Computed values

DFT-r2SCAN predicts that Ga$_7$P$_2$As$_4$Sb (space group R3m, #160) (remark: doubtful: the gap is so narrow that the bands may be inverted) has an average electron effective mass of 0.09 mₑ.
AM05 gives Y$_2$SeS$_2$ (space group C2/c, #15) an average electron effective mass of 0.45 mₑ.
DFT-PBEsol predicts that BeZnTeS (space group Cm, #8) has an average electron effective mass of 0.37 mₑ.
DFT-PBEsol gives Li2RbPSe4 (space group I-42m) an average electron effective mass of 0.54 mₑ.